Simulation summary

crystal & space group & functional & result \\
\hline
chalcopyrite manganese silicon phosphide & - & r2SCAN meta-GGA & D$_{calc}$ 3.08 g cm⁻³; decomposition energy (negative if stable) -21 meV per atom; E$_{coh}$ 4.06 eV/atom \\
KBrF6 & R-3m & PBE0 & total magnetic moment per atom 0.00 Bohr magnetons per atom \\
SrZnGe & P-6m2 & r2SCAN meta-GGA & total magnetic moment per atom 0.00 Bohr magnetons per atom \\
Li$_4$Cr$_3$MoO$_8$ & R-3m & HSE06 hybrid DFT & computed min. direct gap 3.09 eV; D$_{calc}$ 4.71 g cm⁻³; decomposition energy (negative if stable) 44 meV per atom \\
RbFe$_3$O$_6$ & P6$_3$/m & r²SCAN+U & computed energy gap 1.13 eV \\
CH3BF2 & P21/m & r²SCAN+D4 & atomic volume 10.4 Å³/atom \\
MgCo2 & Fd-3m & GGA-PBE & total magnetic moment per atom 0.97 Bohr magnetons per atom \\
Sr(BrO$_3$)$_2$ (strontium bromate) & Cc & G₀W₀@r²SCAN & computed E$_g$,dir − E$_g$ (G0W0, no excitonic effects) 0.00 eV \\